Simulation summary

| Crystal | Method | Triplet energy relative to the ground state [eV] |
|---|---|---|
| strained hBN:C,Be [ε = (0, +1)%, C_B at (-1,0), (0,0), (1,0), (1,1), C_N at (-1,-1), (0,-1), (1,0) and Be_B at (0,1)] | ΔSCF with r2SCAN | 2.54 |